Calculated properties

Q: What does r²SCAN give for amorphous Ta50Ti30Te20 oxide (remark: a learned potential made the glass)?
A: The εs is 19.3.

Task: estimate the r²SCAN result for a-Hf–Nb–La–Ba–O (16.5 at.% Hf, 7.6 at.% Nb, 6.9 at.% La, 3.4 at.% Ba and 65.6 at.% O) (remark: a learned potential made the glass).
Answer: εs 19.6